Simulation summary

Q: What does PBE give for epsilon-tantalum nitride (P$\bar{6}$2m) (-0.8% strain applied along the [0001] axis)?
A: The density of states within about 0.2 eV of the Fermi energy is 0.093 states/eV per atom.

Q: What does r2SCAN give for Pb3ZrTi2O9 (P4mm)?
A: The calculated E$_g$ is 2.0 eV.